Computed values

tetragonal Al$_{8}$Ir$_{2}$RhTi (P4/mmm) was studied in GGA-PBEsol, where its bulk modulus equals 124 GPa.